Simulation summary

* SnTe3 [Cmcm, No. 63]: rVV10 (remark: doubtful: it relaxed to a cell whose proportions differ from the given one's by over 8%) ΔHf -0.09 eV atom⁻¹
* Ru2Al2Co [R3m]: MACE-MPA-0 (machine-learned potential) ΔHf -0.05 eV atom⁻¹
* ZrNbGa [I4/mmm, No. 139]: PET-OMAD-S (machine-learned potential) ΔHf -0.45 eV atom⁻¹
* Mg4PtPdGe2 [P-6m2]: PBEsol ΔHf -0.53 eV atom⁻¹
* Zn2Cd3S3Te2 [R3m, No. 160]: revTPSS (remark: doubtful: it includes the strain energy of another functional's geometry) ΔHf -0.45 eV atom⁻¹
* Ag2Mn2TiSe6 [P-31m]: r²SCAN (remark: doubtful: it includes the strain energy of another functional's geometry) ΔHf -0.67 eV atom⁻¹
* Co5Ni4 [I4/mmm, No. 139]: PBEsol ΔHf -0.01 eV atom⁻¹
* CaBi2ZrO6 [R3, No. 146]: SevenNet-0 (machine-learned potential) ΔHf -2.25 eV atom⁻¹
* K7NaO4 [Imm2, No. 44]: PBEsol ΔHf -1.04 eV atom⁻¹
* Na4BaAs2 [R-3m]: r²SCAN ΔHf -0.77 eV atom⁻¹
* Ge7C [Pmm2]: r²SCAN ΔHf 0.27 eV atom⁻¹
* C7H4Br2S [P21/m, No. 11]: r2SCAN+D3(BJ) ΔHf 0.08 eV atom⁻¹
* Ce2MnRuSi2 [P-4m2, No. 115]: LDA (remark: doubtful: it includes the strain energy of another functional's geometry) ΔHf -0.57 eV atom⁻¹
* Cs2NiIClBr2 [Pm, No. 6]: r²SCAN ΔHf -1.44 eV atom⁻¹
* IrCo6Pt5 [Cmmm, No. 65]: r²SCAN ΔHf -0.11 eV atom⁻¹
* YIn3AlN5 [R3m, No. 160]: PBEsol ΔHf -0.48 eV atom⁻¹
* BaIrGa2 [Cmcm, No. 63]: r²SCAN ΔHf -0.61 eV atom⁻¹
* W2RuNi [P4/mmm, No. 123]: RPA@r2SCAN ΔHf 0.05 eV atom⁻¹
* HfRh [P4/mmm, No. 123]: RPA@r2SCAN (remark: doubtful: it includes the strain energy of another functional's geometry) ΔHf -0.82 eV atom⁻¹ [experiment: HfRh (phase not stated): formation enthalpy -191.6 kJ/mol (standard enthalpy, calorimetry at 1400 K, high-temperature mixing calorimetry)]
* LaCsSeTe [R3m, No. 160]: PET-OMat-S (machine-learned potential) ΔHf -1.65 eV atom⁻¹
* Sn2ZrO4 [P42/mbc, No. 135]: MACE-MPA-0 (machine-learned potential) ΔHf -2.28 eV atom⁻¹
* MgHg2Zn3S6 [Cm, No. 8]: PBEsol ΔHf -0.69 eV atom⁻¹
* Zr2Nb2C3 [C2/m, No. 12]: SG4 (remark: doubtful: it includes the strain energy of another functional's geometry) ΔHf -0.81 eV atom⁻¹
* Cu3BiS4 [P-43m]: r²SCAN ΔHf -0.29 eV atom⁻¹